Simulation summary

zinc blende ZnS [F-43m, #216], v_Zn, charge -2, atom: S with 3 Zn at 2.26 Å, 2.2 Å from the defect by HSE06 ΔSCF on r2SCAN geometries (remark: such values missed their lab check, which had only other elements) → ΔBE(S 2p) vs. defect-free bulk -1.65 eV